* clean Cu(100) surface, surface Cu atom (bonded to 8 Cu, and to N of the adsorbate; 0.1 Å above the adsorbate-free surface's top heavy atom) beside intact adsorbed aniline, areal coverage of 0.99 per square nanometer: r2SCAN on r2SCAN+rVV10 geometries Bader charge of Cu (ground state) 0.12 e, Bader charge of Cu (with the core hole, counting its charge) 0.60 e